First-principles data

formula, space group, system, theory, remark, result
S substituting for Si at the coincidence interface of Pnma NiSi(010) with Ta-terminated WC-type TaN(0001), -, "one solute atom per 1.42 nm², matched at 5:19 surface cells, rotated by 7.4°, TaN strained by 3.5% and -3%", DFT-r2SCAN, "not checked against measurements; an idealized interface, with no sites tried inside the TaN; the fracture surfaces are metastable; the host has moments that may be an artifact; the conductor would break within itself first", surface segregation energy of a substitutional solute from bulk NiSi onto the NiSi fracture surface (< 0 when bound) -2.69 eV
CH₂CH* → CH₂* + CH* on the Si-terminated (10-11) surface of hexagonal MoSi₂, -, -, r2SCAN+rVV10//rev-vdW-DF2, the same calculation in rev-vdW-DF2 missed its lab check, activation energy from the adsorbed reactant 1.06 eV
the gas-phase protolysis Cu(iPr-amd) + CH3OH → Cu(CH3O) + HiPr-amd, -, "HiPr-amd: N,N'-diisopropylacetamidine, iPr-amd: N,N'-diisopropylacetamidinate", transition-state theory with Eckart tunneling on PBE0-D3(BJ)//ωB97X-D3(BJ), "the same calculation in ωB97M-V missed its lab check on rates; in ωB97M-V at 300 °C it's limited by the products' separation, so only an upper bound; overstated, as the saddle lies below the reactants; the pair may be trapped as a complex", log10 of the high-pressure-limit rate constant (cm³ molecule⁻¹ s⁻¹) at 100 °C -17.2; log10 of the high-pressure-limit rate constant (cm³ molecule⁻¹ s⁻¹) at 200 °C -15.3; log10 of the high-pressure-limit rate constant (cm³ molecule⁻¹ s⁻¹) at 300 °C -14.1; log10 of the high-pressure-limit rate constant (cm³ molecule⁻¹ s⁻¹) at 400 °C -13.2
zinc-blende GaAs, F-43m, Hf on Ga's site, DD-RSH-CAM, this method missed its lab check on levels, "no-phonon line energy for hole trapping by the defect in charge state 0 1.33 eV; dFC (hole capture, initial charge state 0) 0.12 eV; ⟨ħω⟩ (h⁺ capture, initial q = 0) 23 meV; lower limit of the Huang-Rhys parameter for hole capture at q = 0 5.4; classical nonradiative hole-trapping barrier (defect charge 0 before capture) 2.93 eV; emission maximum assuming radiative hole capture by a center of charge 0 1.21 eV"
Langmuir–Hinshelwood step WOCl₄* + SiH₃* → WOCl₃* + SiH₃Cl* on W(110), -, -, optB88-vdW//rev-vdW-DF2, the same calculation in rev-vdW-DF2 missed its lab check, transition-state energy relative to the separately adsorbed reactants 0.66 eV
"bare Cu(110) following hydrogen adsorption, 2.8 × 10¹⁴ cm⁻² H added", -, "removal of one surface atom as CuH(g), A = 0.72 nm² per surface cell", RPBE//r2SCAN+rVV10, not checked against measurements; an upper bound, "lowest removal energy found among the sites, with any ligands supplied by the surface 2.68 eV"
"Cl-capped silicon (100)-(2×1) surface, one Cl on each atom of the dimers", -, "reaction GeCl4 → GeCl3* + Cl* (opening one of the surface's Si-Si bonds), slab cell with a surface area of 1.18 nm²", rev-vdW-DF2//r2SCAN+rVV10, not checked against measurements, "reaction energy with the products still adsorbed, referenced to the separated reactants 1.14 eV"
pristine Ru(0001), -, "reaction [C5HF6O2]* + HfCl4 → Cl* + [C5HF6O2]HfCl3* at a full inhibitor layer of hexafluoroacetylacetone (enol) (bound by Hhfac → C5HO2F6* + ½ H2; 2.5 per nm²), slab cell with a surface area of 1.57 nm²", rev-vdW-DF2//r2SCAN+rVV10, not checked against measurements, "reaction energy with the products still adsorbed, referenced to the separated reactants -0.15 eV"